Simulation summary

PtCo4Ni3 (Pmm2), -1% biaxial strain in the (010) plane by EAM (force field) -> strain energy Es 1.161 meV/atom, average in-plane stress (σxx + σyy)/2 (tensile > 0) -1.671 GPa